## La2IrAuGa in P21/m
DFT (r2SCAN) results
average net Bader charge per La atom: 1.44 e
average net Bader charge per Ir atom: -1.53 e
average net Bader charge per Au atom: -1.42 e
average net Bader charge per Ga atom: 0.07 e